DFT (LDA) run on GaAlNP (P3m1), neutral N vacancy, 36-atom cell, from the pure elements (remark: doubtful: it includes the strain energy of another functional's geometry) finished: formation energy = 2.96 eV
DFT-PBEsol run on hexagonal MnFe6Ga (P-6m2), Ga_Fe^× (site 2 of 2), 24-atom cell, from the pure elements (remark: doubtful) finished: formation energy = 0.05 eV
r²SCAN+SOC run on tetragonal La5Pd2Au (I4/mcm), Pd_Au^×, 32-atom cell, from the pure elements (remark: doubtful: it includes the strain energy of another functional's geometry) finished: formation energy = 0.33 eV
hybrid DFT (HSE06) run on La5Ag2Sb (I4/mcm), neutral N interstitial, 32-atom cell, from the pure elements (remark: doubtful: it includes the strain energy of another functional's geometry) finished: formation energy = -2.56 eV
PET-OMAD-S (machine-learned potential) run on Mg4Zn3 (P6/mmm), neutral He interstitial, 42-atom cell, Zn-rich finished: formation energy = 2.04 eV
DFT-PBEsol run on Sn4Ge4SeTe7 (P1), neutral Se-on-Ge antisite (site 1 of 4), 32-atom cell, from the pure elements finished: formation energy = 0.98 eV
r²SCAN+D3(BJ)+SOC run on hexagonal HfRh6Ge3P (P-6m2), H_i^×, 33-atom cell, from the pure elements (remark: doubtful: it includes the strain energy of another functional's geometry) finished: formation energy = 0.46 eV
optB88-vdW run on HfZrS3Te (P2/m), neutral S-on-Te antisite, 24-atom cell, from the pure elements (remark: doubtful: it includes the strain energy of another functional's geometry) finished: formation energy = -1.36 eV